DFT results

When Sr5V3Ni2O15 (#164) is calculated with PBE+U, the lattice constant a is 5.539 Å and the lattice constant c is 11.55 Å.